Simulation summary

Calculations on Mn_{Mg} in orthorhombic Mg2GeSiN4 [Pmn2_1] with r2SCAN with HSE06 band edges yield a (2+/+) charge transition level above the VBM of 0.64 eV, a (2+/+) charge transition level below the CBM of 3.33 eV, a (+/0) charge transition level above the VBM of 1.34 eV and a (+/0) charge transition level below the CBM of 2.63 eV.
With r2SCAN+U, we obtain for a (110)-oriented surface of fergusonite cerium orthoniobate (CeO-terminated, with O beneath, from the bulk band edges) an E_vac − E_CBM of 1.23 eV.
With r2SCAN with HSE06 band edges, we obtain for As on S's site in Zn3P2S8 [P-4n2] (site 8i at 0.02 0.75 0.86) an unpaired electron number in the q = +2 state of 1, an unpaired electron number in the q = +1 state of 0.00, an unpaired electron number in the q = 0 state of 1 and an unpaired electron number in the q = -1 state of 0.00.
With r2SCAN with HSE06 band edges, we obtain for Va_{As} in cubic Al8SbAs7 [F-43m] (Wyckoff site 24g, x = 0.5, y = 0.25, z = 0.25) an unpaired electron number in the q = +1 state of 0.00, an unpaired electron number in the q = 0 state of 1 and an unpaired electron number in the q = -1 state of 0.00.
With HSE06, we obtain for Ni on Ga's site in InGa3N4 [P3m1] (site 1b at 1/3 2/3 0.26) a (0/-) charge transition level above the VBM of 1.01 eV and a (0/-) charge transition level below the CBM of 0.84 eV.
Calculations on a (100)-oriented surface of orthorhombic ScPtGe [Pnma] (terminated by half a layer of Sc, with PtGe beneath) with r²SCAN yield a workfunction of 2.92 eV.
Calculations on a (11-20)-oriented surface of rhombohedral barium hexafluoroiridate(IV) (BaIrF6) [R-3] (F-terminated, with F, F and BaIr beneath, from the bulk band edges) with r²SCAN yield an ionization energy of 6.99 eV.
Calculations on the (101) surface of BaZnS2 [Pnma] (ending in Zn over Ba, from the bulk band edges) with r2SCAN+rVV10 yield an ionization energy of 4.93 eV.
Calculations on a (110)-oriented surface of tetragonal Ca4InO5 [I4/m] (terminated by half a layer of InO, with CaO beneath) with r²SCAN yield a surface relaxation Δz of the outer In atoms (relative to the slab center, outward positive) of 0.43 angstrom and a surface relaxation Δz of the outer O atoms (relative to the slab center, outward positive) of -0.48 angstrom.
Calculations on a chemically disordered alloy of Cu2Cd0.5Mn0.5SnS4 [I-42m] with r²SCAN yield a formation energy per atom of -0.56 eV per atom.
Calculations on Tb on Mg's site in MgCrO4 [Cmcm] (in equilibrium with the phases into which the crystal would decompose) with r2SCAN with HSE06 band edges (remark: further charges may be stable) yield a formation energy at the VBM for charge state +1 of -1.68 eV and a formation energy at the VBM for charge state 0 of 0.82 eV.
With r²SCAN, we obtain for tetragonal Sr4Ti3O10 [I4/mmm] an E above hull of 0.0 meV/atom, an atomization energy per atom of 6.33 eV per atom and a mass per unit volume of 5.06 g/cc.